First-principles data

r2SCAN+rVV10 with HSE06 band edges run on Fd-3m C(110) on Pna21 BiInO3(010) finished: VBO (film − the substrate) = 0.714 eV, CBO (film − the substrate) = 2.18 eV
HSE06 with r2SCAN's spin-orbit shift run on BN on MoSeTe finished: calculated band gap of the bottom layer = 1.59 eV, calculated band gap of the top layer = 5.65 eV
r2SCAN+rVV10 with HSE06 band edges run on cubic SrHg(100) contact on delafossite CuCrO₂(11̄02) (remark: this method failed a lab check: a barrier's change between two metals on one substrate) finished: Ec − EF at the interface = 1.51 eV, EF − Ev at the interface = 1.75 eV
r2SCAN+rVV10 run on rhombohedral NaErS₂(0001)/fluorite CaF₂(111) finished: work of separation per unit area = 0.459 J/m^2, shortest nearest-neighbor distance across the interface = 2.38 Å, interfacial dipole shift = -0.985 eV
r2SCAN+rVV10 run on fcc Ni(100)/cubic MgS(100) (remark: this method failed a lab check: work of separation) finished: work of separation per unit area = 1.53 J/m^2
r2SCAN+rVV10 with HSE06 band edges run on tetragonal MnF₂(100)/PbFCl-type BaHBr(001) heterojunction finished: VBO (film − the substrate) = -0.900 eV, CBO (film − the substrate) = -0.163 eV
r2SCAN+rVV10 with HSE06 band edges run on ML Sb₂Te₃ supported on VTe₂ (remark: this method failed a lab check: a barrier's change between two contacts, against spectra) finished: Ec − EF at the interface = 0.308 eV, EF − Ev at the interface = 0.426 eV
HSE06 with r2SCAN's spin-orbit shift run on SnSe2 on TiNBr finished: calculated band gap of the bottom layer = 1.60 eV, calculated band gap of the top layer = 1.45 eV
r2SCAN run on Al contact to InGaP₂(110) finished: interfacial energy σ = 0.241 J/m^2
r2SCAN+rVV10 run on Pnnm PtGe2(010) on Pnma GeSe(100) (remark: this method failed a lab check: work of separation) finished: work of separation per unit area = 0.827 J/m^2
r2SCAN+rVV10 with HSE06 band edges run on monoclinic LuTaO₄(010)/monoclinic Zn₃Mo₂O₉(001) heterojunction finished: VBO (film − the substrate) = -0.907 eV, CBO (film − the substrate) = 0.397 eV
r2SCAN+rVV10 run on fluorite CaF₂(111)/orthorhombic Ag₂SO₄(001) finished: work of separation per unit area = 0.519 J/m^2, shortest nearest-neighbor distance across the interface = 2.29 Å, interfacial dipole shift = -0.305 eV
r2SCAN+rVV10 run on bcc Nb(110)/tetragonal CuBSe₂(110) (remark: this method failed a lab check: work of separation) finished: work of separation per unit area = 2.42 J/m^2
r2SCAN with HSE06 band edges run on CoSi₂ contact to GaP(001) (remark: this method failed a lab check: a barrier's change between two contacts on one III–V crystal; this method failed a lab check: a barrier's change between two nitrides or other such compounds on Si or Ge) finished: Ec − EF at the interface = 1.32 eV, EF − Ev at the interface = 0.917 eV
r2SCAN+rVV10 run on chalcopyrite MgGeAs₂(100)/cubic Rb₂TeCl₆(111) finished: work of separation per unit area = 0.466 J/m^2, shortest nearest-neighbor distance across the interface = 2.28 Å, interfacial dipole shift = 0.233 eV
HSE06 + spin-orbit coupling run on CdMgTe (Cd content 18.75%)/Hg₀.₆₈₇₅Cd₀.₁₂₅Mg₀.₁₈₇₅S₀.₀₆₂₅Te₀.₉₃₇₅ heterojunction, pseudomorphic on CdTe(001) finished: CBO (second layer − the first layer) = -1.50 eV, VBO (first layer − the second layer) = -0.708 eV, calculated band gap of the first layer = 2.54 eV, calculated band gap of the second layer = 0.333 eV
HSE06 + spin-orbit coupling run on In₀.₉₃₇₅Al₀.₀₆₂₅As₀.₈₇₅Sb₀.₁₂₅/In₀.₆₈₇₅Al₀.₀₆₂₅Ga₀.₂₅As₀.₇₅Sb₀.₂₅ heterojunction, pseudomorphic on In₀.₈₁₂₅Ga₀.₁₈₇₅As(001) finished: VBO (first layer − the second layer) = -0.0524 eV, calculated band gap of the first layer = 0.256 eV
r2SCAN+rVV10 run on Pmmn Ag3Sn(100) on Immm CsO(011) finished: shortest nearest-neighbor distance across the interface = 3.71 Å, interfacial dipole shift = 2.83 eV
r2SCAN+rVV10 run on P63/mmc BN(0001) on P63/mmc SrAgP(0001) finished: work of separation per unit area = 0.378 J/m^2, shortest nearest-neighbor distance across the interface = 3.06 Å, interfacial dipole shift = -0.0333 eV
r2SCAN+rVV10 with HSE06 band edges run on tetragonal RbAlF₄(001)/orthorhombic SrCO₃(101) heterojunction finished: VBO (film − the substrate) = -1.76 eV, CBO (film − the substrate) = 1.50 eV
r2SCAN+rVV10 run on bcc Nb(110)/GaSe(0001) [P6₃/mmc] (remark: this method failed a lab check: work of separation) finished: work of separation per unit area = 1.21 J/m^2
r2SCAN+rVV10 run on Immm CsS(011) on F-43m ZnS(110) finished: work of separation per unit area = 0.206 J/m^2, shortest nearest-neighbor distance across the interface = 3.52 Å, interfacial dipole shift = -0.775 eV
r2SCAN+rVV10 with HSE06 band edges run on tetragonal AlInAs₂(100) [zincblende (110)]/tetragonal Cu₂S(101) heterojunction finished: VBO (film − the substrate) = 0.234 eV, CBO (film − the substrate) = 0.316 eV
r2SCAN+rVV10 run on tetragonal BaZrN₂(001)/hexagonal YCuO₂(112̄0) finished: work of separation per unit area = 1.42 J/m^2, shortest nearest-neighbor distance across the interface = 2.38 Å, interfacial dipole shift = -1.31 eV